Calculated properties

ZrTiV2Si8 (C222) was studied in WC (remark: doubtful: it includes the strain energy of another functional's geometry), where its ΔH_mix relative to TiVSi4 (F222) and ZrVSi4 (F222) equals 3.551 meV per atom.